Computed values

Y3Ni2Sn3 (space group Cmcm) was studied in r2SCAN, where its density equals 6.96 g/cm³, its energy above competing phases equals 2 meV/atom, its cohesive energy equals 4.67 eV/atom and its states at Fermi level equals 0.37 per eV per atom.
Within r2SCAN+U, AgVO4 (space group C2/c) is found to have a density of 4.32 g/cm³ and an energy above competing phases of 97 meV/atom.